compound & functional & net spin moment [Bohr magnetons per atom] \\
\hline
LBO (LiB3O5) & r2SCAN meta-GGA & 0.00 \\